{"formula": "LiPd2", "sg": "Fd-3m", "xc": "HSE06 hybrid DFT", "formation energy [eV/atom]": -0.29}
{"formula": "MgSn2I6", "sg": "C2/m", "xc": "r2SCAN+rVV10", "formation energy [eV/atom]": -1.01}
{"formula": "Ca2LuPt7P3", "sg": "I-4m2", "xc": "SevenNet-l3i5 (machine-learned potential)", "formation energy [eV/atom]": -1.08}
{"formula": "Cd2Mg3Se5", "sg": "I-4m2", "xc": "r2SCAN meta-GGA", "formation energy [eV/atom]": -1.18}
{"formula": "PbHg2ZnTe4", "sg": "R3m", "xc": "DFT-LDA", "formation energy [eV/atom]": -0.11}
{"formula": "Co3RuPtNi3", "sg": "Fmmm", "xc": "MACE-MPA-0 (machine-learned potential)", "formation energy [eV/atom]": 0.06}
{"formula": "In7GaTe3Se5", "sg": "P3m1", "xc": "PBEsol+D3", "remark": "doubtful: it includes the strain energy of another functional's geometry", "formation energy [eV/atom]": -0.40}
{"formula": "In4N2PAs", "sg": "Cm", "xc": "HSE06 hybrid DFT", "remark": "doubtful: it includes the strain energy of another functional's geometry", "formation energy [eV/atom]": 0.08}
{"formula": "Sn4P5", "sg": "C2/m", "xc": "r2SCAN meta-GGA", "remark": "doubtful: it includes the strain energy of another functional's geometry", "formation energy [eV/atom]": 0.18}
{"formula": "CaCd", "sg": "Pnma", "xc": "DFT-LDA", "formation energy [eV/atom]": -0.36}
{"formula": "C10H8ClN3", "sg": "P-1", "xc": "rVV10", "formation energy [eV/atom]": -0.09}
{"formula": "CuSnSb", "sg": "F-43m", "xc": "r2SCAN meta-GGA", "formation energy [eV/atom]": 0.11}